Simulation summary

1. monoclinic HfO2 in P21/c, C on O's site next to Ti on Hf's site, charge -2, on the O site with 4 Hf at 2.14 to 2.25 Å, atom: Hf with 6 O at 2.06 to 2.27 Å and 1 C at 2.17 Å, 2.2 Å from the defect: PBEsol ΔSCF on r2SCAN geometries (remark: such values missed their lab check, which had only other elements; the frozen core may make Hf's shifts 10 to 20% too large) ΔBE(Hf 4f) vs. defect-free bulk -1.14 eV
2. amorphous SiO2 with an orthorhombic Hf0.5Zr0.5O2(100) overlayer, Hf atom (bonded to 5 O at 1.98 to 2.34 Å and 1 H at 1.99 Å; bonded to the added H; 1.3 Å into the orthorhombic Hf0.5Zr0.5O2 from the interface) at an O vacancy with added 2 H (charge -2; 0.1 Å into the amorphous SiO2 from the interface) in a stack: r2SCAN ΔSCF on HSE06 geometries (remark: atoms' shifts narrowly missed their lab check; one small model of the interface; the alloy is an ordered stand-in; the frozen core made Hf's shifts 21% too large in test molecules) EB(Hf 4f, with defect) − EB(Hf 4f, same atom without defect) -1.20 eV